DFT results

When tetragonal Eu₃Ru₃GaAl₈ in #123 is calculated with PBE+U, the maximum local spin moment is 6.670 μB.
When kyawthuite (BiSbO₄) in #15 (under biaxial strain of -1% in the (001) plane) is calculated with DFT (PBEsol), the maximum distance from Bi to its first-shell neighbors is 2.310 Å and the lattice strain Δd/d0 of the (001) planes is 1.122 %.